Simulation summary

Task: estimate the rev-vdW-DF2 result for the band of the Si-O stretch of OH bonded to Si (3 modes per cell) at the reacting site after the step O-HfCl3* + N2H4 → O-HfCl2(NHNH2)* + HCl (earlier: HfCl4 binds at O-H and loses Cl as HCl) on α-cristobalite SiO2(101) with 4.9 single silanols per nm² (1.6 nm² cell) (remark: the product may have lower forms).
Answer: mean length of the bonds involved in the stretch 1.632 angstrom